DFT results

We ran DFT (r2SCAN) on a two-dimensional crystal of zirconium molybdenum telluride (ZrMoTe₄) [Cm] (2 layers) and found that its work function is 5.34 eV.